Simulation summary

Q: What does vdW-DF2 give for BH$_3$ adsorbed on a bare RuAl(110) slab (adsorbed as the whole molecule, 1.00 per square nanometre) (remark: the same calculation in r2SCAN+rVV10 missed its lab check; partly dissociated, with a bond stretched by over 18%; counts from the monomer, though the vapour can be largely dimers)?
A: The adsorption energy, defined as E(adsorbate/surface) − E(surface) − E(free adsorbate) is -1.56 eV.

Q: What does r²SCAN+rVV10//rev-vdW-DF2 give for MoCl$_4$ on the (110) surface of molybdenum precovered with 3.6 C$_2$H$_5$ species per nm² (surface cell area 1.12 nm²) (remark: the same calculation in rev-vdW-DF2 missed its lab check on clean surfaces; it may split as it lands)?
A: The energy of adsorption (negative = exothermic) is -4.81 eV.

Q: What does RPBE-D3//r²SCAN+rVV10 give for CHF$_3$ adsorbed on the clean β-Si$_3$N$_4$(0001) surface (adsorbed as the whole molecule, 0.67 per square nanometre) (remark: not checked against measurements; the surface is metastable, as it has a lower form; at best metastable, as a reacted form is lower in r2SCAN+rVV10)?
A: The adsorption energy, defined as E(adsorbate/surface) − E(surface) − E(free adsorbate) is -0.56 eV.

Task: estimate the r²SCAN+rVV10//rev-vdW-DF2 result for CH2NH adsorbed on Ni/Si-terminated NiSi(111) (remark: the same calculation in rev-vdW-DF2 missed its lab check).
Answer: energy of adsorption (negative = exothermic) -2.77 eV and formation energy (gas-phase references: CH$_4$, NH$_3$, H$_2$) -0.09 eV

Task: estimate the r²SCAN+rVV10//rev-vdW-DF2 result for CO on C-precovered Rh(111) (4.0 C/nm²) (surface cell area 1.01 nm²) (remark: the same calculation in rev-vdW-DF2 missed its lab check on clean surfaces; the slab's lower magnetic state isn't used).
Answer: energy of adsorption (negative = exothermic) -2.06 eV and adsorption energy penalty vs. the clean surface (positive = weaker binding) 0.25 eV

Q: What does HSE06-D3//r²SCAN+rVV10 give for HfCp2Me2 adsorbed on hydroxylated monoclinic HfO2(-111), with 2.3 terminal OH and 2.3 bridging OH per nm² (adsorbed as the whole molecule, 0.76 per square nanometre) (remark: not checked against measurements)?
A: The adsorption energy, defined as E(adsorbate/surface) − E(surface) − E(free adsorbate) is -1.38 eV.

Q: What does rev-vdW-DF2 give for HfCp2Me2 adsorbed on Ru(0001), with a quarter layer of O in hcp hollows (2×2) (adsorbed as the whole molecule, 0.99 per square nanometre) (remark: not checked against measurements; at best metastable, as a reacted form is lower in r2SCAN+rVV10)?
A: The adsorption energy, defined as E(adsorbate/surface) − E(surface) − E(free adsorbate) is -1.51 eV.

Task: estimate the RPBE-D3//r²SCAN+rVV10 result for PhSH adsorbed on dried amorphous SiO2, with strained, exposed Si and 1.4 free OH per nm² (coverage 0.69 per nm², intact) (remark: the same calculation in r2SCAN+rVV10 missed its lab check; one small patch, and a learned potential made the glass; the surface is metastable, as it has a lower form).
Answer: adsorption energy, defined as E(adsorbate/surface) − E(surface) − E(free adsorbate) -1.02 eV

Task: estimate the optB88-vdW//rev-vdW-DF2 result for Al(N(CH3)2)I2 adsorbed on Al/Sc-terminated Al3Sc(111) (remark: the same calculation in rev-vdW-DF2 missed its lab check).
Answer: energy of adsorption (negative = exothermic) -2.44 eV and formation energy relative to Al(s), CH$_4$(g), NH$_3$(g), HI(g) and H$_2$(g) -3.03 eV

Task: estimate the rev-vdW-DF2//r²SCAN+rVV10 result for SiMe3(OMe) adsorbed on hydroxylated anatase TiO2(001), with 4.7 terminal OH per nm² (adsorbed as the whole molecule, 0.78 per square nanometre) (remark: not checked against measurements; the real surface's reconstruction is left out).
Answer: adsorption energy, defined as E(adsorbate/surface) − E(surface) − E(free adsorbate) -0.80 eV

Q: What does RPBE//rev-vdW-DF2 give for Co(acac)2 adsorbed on Co/Si-terminated CoSi2(110) (acac: acetylacetonate) (remark: the same calculation in rev-vdW-DF2 missed its lab check)?
A: The energy of adsorption (negative = exothermic) is -0.18 eV and the ΔE$_f$ [Co(s), CH$_4$(g), H$_2$O(g), H$_2$(g) reference] is 12.87 eV.

Q: What does rev-vdW-DF2 give for MoI$_4$ surface species on an MoSi$_2$(112) slab (tetragonal, Si-terminated) (remark: this method missed its lab check; some starts fell apart, so it may be short-lived)?
A: The energy of adsorption (negative = exothermic) is -3.43 eV and the ΔE$_f$ (vs. Mo(s), HI(g), H$_2$(g)) is -4.38 eV.

Task: estimate the r²SCAN+rVV10 result for atomic I adsorbed on hydroxylated α-Al2O3(0001), with 15.3 bridging OH per nm² (coverage of 0.73 nm⁻²) (remark: not checked against measurements).
Answer: adsorption energy, defined as E(adsorbate/surface) − E(surface) − E(free adsorbate) -0.86 eV and binding energy relative to ½ I2 (negative = more stable than ½ I2) 0.18 eV

Q: What does rev-vdW-DF2 give for incoming Cl atom adsorbed on Ir(111) with 7.8 Cl per nm² already on the surface (surface cell area 1.03 nm²) (remark: this method missed its lab check on clean surfaces; the search may have missed a lower arrangement of the layer)?
A: The energy of adsorption (negative = exothermic) is -2.33 eV and the adsorption energy penalty vs. the clean surface (positive = weaker binding) is 0.90 eV.

Task: estimate the r²SCAN+rVV10//rev-vdW-DF2 result for Al(N(CH3)2)3 adsorbed on Al/Ni-terminated NiAl(110) (remark: the same calculation in rev-vdW-DF2 missed its lab check).
Answer: energy of adsorption (negative = exothermic) -2.76 eV and ΔE$_f$ [Al(s), CH$_4$(g), NH$_3$(g), H$_2$(g) reference] 2.96 eV

Q: What does optB88-vdW//rev-vdW-DF2 give for CH3 adsorbed on Al-terminated θ-CuAl2(001) precovered with 2.2 acac per nm² (1.83 nm² cell, acac: acetylacetonate) (remark: the same calculation in rev-vdW-DF2 missed its lab check on clean surfaces; the surface itself rearranges; the layer rearranges into a higher form than its reference, and a lower one may exist; the layer has a lower arrangement that the search missed)?
A: The energy of adsorption (negative = exothermic) is -2.30 eV.

Q: What does rev-vdW-DF2//r²SCAN+rVV10 give for Zr(NEtMe)4 adsorbed on bare Ge(100), with buckled dimers (p(2×2)) (adsorbed as the whole molecule, 0.39 per square nanometre) (remark: the same calculation in r2SCAN+rVV10 missed its lab check)?
A: The adsorption energy, defined as E(adsorbate/surface) − E(surface) − E(free adsorbate) is -2.07 eV.

Q: What does r²SCAN+rVV10 give for ZrCl4 adsorbed on GaN(0001), with OH on three in four of the top Ga atoms and H2O on the rest (coverage 0.95 per nm², intact) (remark: not checked against measurements; partly dissociated, with a bond stretched by over 18%; the slab has an unscreened polarization field; the surface is metastable, as it has a lower form; at best metastable, as a reacted form is lower in r2SCAN+rVV10)?
A: The adsorption energy, defined as E(adsorbate/surface) − E(surface) − E(free adsorbate) is -1.93 eV.

Task: estimate the HSE06-D3//r²SCAN+rVV10 result for ZnCl2 adsorbed on bare amorphous InGaZnO4 (coverage 0.86 per nm², intact) (remark: not checked against measurements; one small patch, and a learned potential made the glass).
Answer: adsorption energy, defined as E(adsorbate/surface) − E(surface) − E(free adsorbate) -2.92 eV

Task: estimate the RPBE-D3//r²SCAN+rVV10 result for atomic F adsorbed on Si(100)-(2×1), with one F on each dimer atom (coverage of 0.85 nm⁻²) (remark: not checked against measurements; a bond of the surface opens).
Answer: adsorption energy, defined as E(adsorbate/surface) − E(surface) − E(free adsorbate) -3.81 eV and binding energy relative to ½ F$_2$ (negative = more stable than ½ F$_2$) -2.83 eV

Task: estimate the vdW-DF2 result for SiPh(OMe)3 adsorbed on bare RuO2(110) (adsorbed as the whole molecule, 0.85 per square nanometre) (remark: the same calculation in r2SCAN+rVV10 missed its lab check; at best metastable, as a reacted form is lower in r2SCAN+rVV10).
Answer: adsorption energy, defined as E(adsorbate/surface) − E(surface) − E(free adsorbate) -2.13 eV

Q: What does r²SCAN+rVV10//rev-vdW-DF2 give for Mo/N-terminated β-Mo$_2$N(001) with adsorbed CH$_2$NH (remark: the same calculation in rev-vdW-DF2 missed its lab check)?
A: The energy of adsorption (negative = exothermic) is -2.71 eV and the formation energy (gas-phase references: CH$_4$, NH$_3$, H$_2$) is -0.03 eV.

Task: estimate the HSE06-D3//r²SCAN+rVV10 result for SiCl4 adsorbed on fluorinated β-Ga2O3(010), with 2.9 terminal F and 8.7 bridging F per nm² (coverage 0.73 per nm², intact) (remark: not checked against measurements; the surface is metastable, as it has a lower form; at best metastable, as a reacted form is lower in r2SCAN+rVV10).
Answer: adsorption energy, defined as E(adsorbate/surface) − E(surface) − E(free adsorbate) -0.72 eV

Task: estimate the RPBE//rev-vdW-DF2 result for Hacac adsorbed on Al/Rh-terminated RhAl(110) (Hacac: acetylacetone (enol)) (remark: the same calculation in rev-vdW-DF2 missed its lab check).
Answer: energy of adsorption (negative = exothermic) 0.55 eV and formation energy (gas-phase references: CH$_4$, H$_2$O, H$_2$) 6.66 eV

Q: What does vdW-DF2 give for SiH$_4$/(2×1)-O/W(110) with half a monolayer of threefold-site O (adsorbed as the whole molecule, 0.88 per square nanometre) (remark: not checked against measurements; at best metastable, as a reacted form is lower in r2SCAN+rVV10)?
A: The adsorption energy, defined as E(adsorbate/surface) − E(surface) − E(free adsorbate) is -0.23 eV.

Q: What does ωB97M-V//r²SCAN+rVV10 give for N$_2$ precursor or reactant on a fluorinated hexagonal wurtzite ZnO(10$\bar{1}$0) surface with 11.9 fluorine atoms per nm² (adsorbed as the whole molecule, 0.75 per square nanometre) (remark: not checked against measurements; the surface is metastable, as it has a lower form)?
A: The adsorption energy, defined as E(adsorbate/surface) − E(surface) − E(free adsorbate) is -0.18 eV.

Task: estimate the rev-vdW-DF2 result for C2H4 adsorbed on Co/Si-terminated CoSi(100) (remark: this method missed its lab check).
Answer: energy of adsorption (negative = exothermic) -1.32 eV and ΔE$_{form}$ (ref. CH$_4$(g) and H$_2$(g)) 1.03 eV

Q: What does r²SCAN+rVV10 give for acetone adsorbed on diamond(100)-(2×1), with one H on each dimer atom (coverage 0.99 per nm², intact) (remark: not checked against measurements)?
A: The adsorption energy, defined as E(adsorbate/surface) − E(surface) − E(free adsorbate) is -0.34 eV.

Task: estimate the r²SCAN+rVV10 result for tricarbonyl(1,3-cyclohexadiene)ruthenium adsorbed on bare monoclinic WO3(001) (adsorbed as the whole molecule, 0.92 per square nanometre) (remark: not checked against measurements).
Answer: adsorption energy, defined as E(adsorbate/surface) − E(surface) − E(free adsorbate) -1.00 eV

Q: What does optB88-vdW//rev-vdW-DF2 give for SiH$_3$CH$_3$ adsorbed on the Si/Ti-terminated Ti$_5$Si$_3$(0001) surface (remark: the same calculation in rev-vdW-DF2 missed its lab check; the program warned about an electronic state)?
A: The energy of adsorption (negative = exothermic) is -2.37 eV and the formation energy (gas-phase references: CH$_4$, SiH$_4$, H$_2$) is -2.13 eV.

Task: estimate the rev-vdW-DF2 result for SiH$_2$Cl$_2$(ads) on Mo$_5$Si$_3$(110) with Si termination (remark: this method missed its lab check).
Answer: energy of adsorption (negative = exothermic) -1.37 eV and formation energy (gas-phase references: HCl, SiH$_4$, H$_2$) -2.96 eV

Q: What does ωB97M-V//r²SCAN+rVV10 give for HfCl$_4$ adsorbed on bare tetragonal SrTiO$_3$(001) with SrO termination (adsorbed as the whole molecule, 0.83 per square nanometre) (remark: not checked against measurements; the real surface's reconstruction is left out; a bond of the surface opens)?
A: The adsorption energy, defined as E(adsorbate/surface) − E(surface) − E(free adsorbate) is -4.73 eV.